In2CdGeN4 (Pc, no. 7) / r²SCAN / calculated density: 6.81 g/cm³ / cohesive energy per atom: 3.70 eV per atom
AlRbGeO4 (P31c, no. 159) / r²SCAN / calculated density: 3.68 g/cm³ / signed distance to the hull of all other phases (positive above): -20 meV/atom / cohesive energy per atom: 5.24 eV per atom